Simulation summary

crystal & space group & system & functional & remark & result \\
\hline
α-quartz SiO2 & P3221 & C on O's site next to P on Si's site, charge +1, spin 1, about C1 symmetry, nucleus: O with 1 P at 1.53 Å and 1 Si at 1.68 Å, 2.66 Å from the atom with the most spin & r2SCAN on HSE06 geometries & in a test radical the isotropic part was over 25% off the all-electron value & isotropic hyperfine parameter a for ¹⁷O -10.3 MHz; electron–nuclear dipolar coupling constant T for ¹⁷O (A∥ = A_iso + 2T) -4.52 MHz \\
monoclinic HfO2 & P21/c & N on O's site, charge 0, spin 1/2, on the O site with 3 Hf at a mean 2.08 Å, about C1 symmetry, nucleus: O with 4 Hf at 2.14 to 2.26 Å, 2.95 Å from the atom with the most spin & PBEsol on HSE06 geometries & this charge is never the stable one & isotropic hyperfine parameter a for ¹⁷O -4.10 MHz; electron–nuclear dipolar coupling constant T for ¹⁷O (A∥ = A_iso + 2T) -2.84 MHz; electric quadrupole interaction constant eQV_zz/h of O-17 -0.70 MHz; site spin magnetisation (Voronoi-cell integration) 0.018 electrons \\